Calculated properties

When hexagonal wurtzite AlN with 2.08% anion-site As doping (unstrained Al₄₈N₄₇As supercell) is calculated with r2SCAN, the static permittivity perpendicular to c (at fixed strain) is 7.98 and the static permittivity along c (at fixed strain) is 9.54.
We ran r²SCAN+rVV10 on wurtzite Zn₀.₆₇Mg₀.₃₃O doped with Ge (4.17% of cation sites), charge-compensated by cation vacancies (4.17% of cation sites) (fully relaxed, single Zn₂₈Mg₁₆Ge₂O₄₈ SQS) (remark: not checked against measurements) and found that its static permittivity perpendicular to c (at fixed strain) is 7.45 and its static permittivity along c (at fixed strain) is 8.80.
We ran r²SCAN+rVV10 on wurtzite GaN with 16.7% Mg and 16.7% Sn on the cation sublattice (fully relaxed, single Ga₃₂Mg₈Sn₈N₄₈ SQS) (remark: not checked against measurements) and found that its static permittivity perpendicular to c (at fixed strain) is 10.19 and its static permittivity along c (at fixed strain) is 11.38.
When wurtzite GaN alloyed with Fe at 4.17% of the cation sites (fully relaxed, single Ga₄₆Fe₂N₄₈ SQS) is calculated with PBEsol (remark: not checked against measurements), the static permittivity perpendicular to c (at fixed strain) is 10.51 and the static permittivity along c (at fixed strain) is 11.65.
When wurtzite ZnO with Zr on 2.08% of the cation sites and compensating vacancies on 2.08% of the cation sites (stress-free, one quasi-random Zn46ZrO48 cell) is calculated with PBEsol (remark: not checked against measurements), the static permittivity perpendicular to c (at fixed strain) is 10.07 and the static permittivity along c (at fixed strain) is 12.83.
We ran HSE06 on wurtzite ZnO with Ga on 12.5% of the cation sites and compensating vacancies on 6.25% of the cation sites (stress-free, one quasi-random Zn39Ga6O48 cell) (remark: not checked against measurements) and found that its static permittivity perpendicular to c (at fixed strain) is 8.05 and its static permittivity along c (at fixed strain) is 9.29.
When wurtzite Al₀.₆₇Sc₀.₃₃N co-doped with Hf on 8.33% of cation sites and C on 8.33% of anion sites (fully relaxed, single Al₂₈Sc₁₆Hf₄C₄N₄₄ SQS) is calculated with HSE06, the static permittivity perpendicular to c (at fixed strain) is 10.01 and the static permittivity along c (at fixed strain) is 16.28.
We ran PBEsol on wurtzite GaN with 4.17% Be and 4.17% Zr on the cation sublattice (fully relaxed, single Ga₄₄Be₂Zr₂N₄₈ SQS) (remark: not checked against measurements) and found that its static permittivity perpendicular to c (at fixed strain) is 10.50 and its static permittivity along c (at fixed strain) is 11.82.